Simulation summary

At the r2SCAN+D3(BJ) level, Hf1 Mo1 S6 Zr1 (P312, trigonal) shows a heat of formation of -1.4 eV/atom.

At the DFT (r2SCAN) level, As2 Ba1 Ca1 Sn1 (Cmc2₁, orthorhombic) shows a heat of formation of -1.0 eV/atom.

At the DFT (LDA) level, Po1 Sc1 (P6₃/mmc, hexagonal) shows a heat of formation of -0.7 eV/atom.

According to MACE-MPA-0 (machine-learned potential), Cr2CoGe (F-43m) has a heat of formation of 0.0 eV/atom.

According to SOGGA, S1 Te3 Zn4 (I-42m, tetragonal) (remark: doubtful: it includes the strain energy of another functional's geometry) has a heat of formation of -0.4 eV/atom.

At the DFT-PBEsol level, In1 Ir2 W1 (P4/mmm, tetragonal) shows a heat of formation of -0.2 eV/atom.

According to hybrid DFT (HSE06), La2 Pd1 Pt1 (R-3m, rhombohedral) (remark: doubtful: it includes the strain energy of another functional's geometry) has a heat of formation of -1.1 eV/atom.

According to DFT-PBEsol, Ca2 La1 O6 Sb1 (P2₁/c, monoclinic) has a heat of formation of -2.7 eV/atom.

At the DFT-PBEsol level, Mo3Pd2N (P4132) shows a heat of formation of -0.3 eV/atom.

At the PET-OMat-S (machine-learned potential) level, Cu2 S3 Sn1 (Fdd2, orthorhombic) shows a heat of formation of -0.3 eV/atom. As measured, Cu2 S3 Sn1 (phase not stated) has a formation enthalpy of -263.79 kJ/mol, or -0.45567 eV/atom (298 K, from measured reaction enthalpy plus reference data).

At the DFT-PBEsol level, As1 Sb4 Y5 (I4/mmm, tetragonal) shows a heat of formation of -1.3 eV/atom.

At the mBEEF level, Ge4 Si1 Sn5 (Cm, monoclinic) (remark: doubtful: it includes the strain energy of another functional's geometry) shows a heat of formation of 0.1 eV/atom.

According to hybrid DFT (HSE06), Mo1 Pt10 Ta5 (Immm, orthorhombic) has a heat of formation of -0.7 eV/atom.

At the PET-MAD-S 1.6+D3(BJ) (machine-learned potential) level, a nanosheet of Hf1 Pt1 S4 (C2/m, monoclinic) (1 layer) shows a heat of formation of -1.1 eV/atom.

At the hybrid DFT (HSE06) level, Hf1 Mn2 P2 (I4/mmm, tetragonal) (remark: doubtful: it includes the strain energy of another functional's geometry) shows a heat of formation of -0.2 eV/atom.

At the DFT (r2SCAN) level, Co3 Ni1 Pt4 Se16 (P1, triclinic) (remark: doubtful: it includes the strain energy of another functional's geometry) shows a heat of formation of -0.4 eV/atom.

At the PET-OMat-S (machine-learned potential) level, Mn3 N2 (R-3c, rhombohedral) shows a heat of formation of -0.3 eV/atom. Measurements on Mn3 N2 (I4/mmm) find a formation enthalpy of -191.63 kJ/mol, or -0.39722 eV/atom (298 K).

At the DFT (LDA) level, Nb1 Si2 Ta2 (P4/mbm, tetragonal) (remark: doubtful: it includes the strain energy of another functional's geometry) shows a heat of formation of -0.6 eV/atom.

According to DFT (r2SCAN), Ga1 Zn4 Zr5 (P4/mmm, tetragonal) (remark: doubtful: it includes the strain energy of another functional's geometry) has a heat of formation of -0.3 eV/atom.

According to PET-OMat-S+D3(BJ) (machine-learned potential), Au1 Cs1 P1 Rb1 (Ama2, orthorhombic) has a heat of formation of -0.5 eV/atom.

At the LAK level, Al3 Co4 Ge4 Si1 (I-42m, tetragonal) (remark: doubtful: it includes the strain energy of another functional's geometry) shows a heat of formation of 0.0 eV/atom.

According to RPA@r2SCAN, WRu2Pt (Cmcm) has a heat of formation of -0.3 eV/atom.

According to hybrid DFT (HSE06), Ca1 Ir1 O3 (R-3, rhombohedral) (remark: doubtful: it includes the strain energy of another functional's geometry) has a heat of formation of -1.6 eV/atom.

At the rev-vdW-DF2 level, PtGaS (P21) (remark: doubtful: it includes the strain energy of another functional's geometry) shows a heat of formation of -0.6 eV/atom.